Calculated properties

1. orthorhombic LaV2O6(IO3) in Pbcm, no. 57, vanadium self-interstitial: r2SCAN with HSE06 band edges (remark: further charges may be stable) number of unpaired electrons in the +5 charge state 0.00, number of unpaired electrons in the +4 charge state 1, number of unpaired electrons in the +2 charge state 1, number of unpaired electrons in the +1 charge state 2
2. hexagonal SrCuAs in P6_3/mmc, no. 194: r2SCAN nearest-neighbour Cu–As distance 2.45 Å, nearest-neighbour Sr–Cu distance 3.26 Å
3. triclinic NbS2F2(2-12) slab in P-1, no. 2, top layer 2 F (out of SF2), then S (out of Nb2S2), SF2, Nb2S (out of Nb2S2), S (out of SF2) and SF2, from the bulk band edges: r2SCAN+rVV10 ionization potential 6.0 eV
4. zinc-blende BP in F-43m, C on P's site, in the growth that favours it most: r2SCAN with HSE06 band edges energy of formation for net charge 0 with the electron chemical potential at the VBM 2.37 eV, energy of formation for net charge -1 with the electron chemical potential at the VBM 2.47 eV
5. orthorhombic Mg2NiO3(010) slab in Immm, no. 71, top layer Mg2NiO3, then Mg2NiO3, from the bulk band edges: HSE06 ionization potential 5.7 eV
6. Ag2InGaO4 in P-3m1, (11-20) surface, ending in Ag2InGaO4 over Ag2InGaO4, from the bulk band edges: r2SCAN EA 4.4 eV
7. tetragonal AgIn2AsSe2 in I-4m2, no. 119: r2SCAN+rVV10 mean atomic volume 28 Å3/atom
8. tetragonal BaPdIn2Sn(101) slab in I4mm, no. 107, top layer In, then Pd: r2SCAN E_vac − EF 4.2 eV
9. monoclinic Zr5Ti7O24 in Pc, no. 7, oxygen vacancy defect (v_O), site 2a at 0.06 0.34 0.33: r2SCAN with HSE06 band edges (remark: further charges may be stable) emission bandwidth at 300 K for hole capture by a center of charge +1 0.63 eV
10. triclinic BaSbS2F in P-1, no. 2: r2SCAN+rVV10 E_vac − E_CBM (monolayer) 3.68 eV, geometric thickness of one layer (without vdW radii) 10.15 Å, center-to-center distance between adjacent layers in the bulk 13.37 Å, min. interlayer contact length 3.57 Å
11. cubic Sr6TiO8 in Fm-3m, no. 225, strontium self-interstitial (Sr_i): r2SCAN with HSE06 band edges (remark: further charges may be stable) number of unpaired electrons in the +2 charge state 0.00, number of unpaired electrons in the +1 charge state 1
12. trigonal MoSeS in P-3m1, no. 164, molybdenum vacancy defect (v_Mo): HSE06 acceptor ionization energy (0/1−) 0.33 eV, trap depth Ec − Et (0/1−) 0.93 eV, trap level Et − Ev (1−/2−) 1.01 eV, trap depth Ec − Et (1−/2−) 0.26 eV
13. orthorhombic SrB2O4 in Pbcn, no. 60, fluorine on the oxygen site (F_O), site 8d at 0.09 0.24 0.59: r2SCAN with HSE06 band edges trap level Et − Ev (1+/1−) 4.83 eV, trap depth Ec − Et (1+/1−) 2.00 eV
14. zinc-blende AlAs in F-43m, Se on As's site: r2SCAN with HSE06 band edges (remark: further charges may be stable) trap level Et − Ev (1+/0) 2.05 eV, donor ionization energy (1+/0) 0.04 eV
15. hexagonal Rh6Sn4B(0001) slab in P6_3/mmc, no. 194, top layer half a plane of Sn, then 3 Rh: r2SCAN γ_surf 1.5 J m-2
16. B19 MoIr(001) slab in Pmma, no. 51, top layer Ir, then Mo: r2SCAN γ_surf 2.6 J m-2